r2SCAN gives In1 Rb1 Te2 (I4/mcm) an electronic dielectric constant of 6.43.

r2SCAN predicts that perovskite holmium scandate has an electronic dielectric constant of 4.35, a minimum optical vibrational frequency of 78 cm^-1, an ω_max(Γ) with LO–TO splitting of 705 cm^-1, a largest principal refractive index of 2.10 and a largest principal Born effective charge of Sc of 4.16 e.

r2SCAN gives PbLaO2Cl (P21/m) an electronic dielectric constant of 3.91, a min ω_opt(Γ) of 59 cm^-1, an ω_max(Γ) with LO–TO splitting of 494 cm^-1 and an average polar-mode frequency ⟨ω⟩ of 134 cm^-1.

r2SCAN predicts that F3 I5 Sr4 (P-62m) has an electronic dielectric constant of 3.59, a minimum optical vibrational frequency of 34 cm^-1 and a highest vibrational frequency of 318 cm^-1.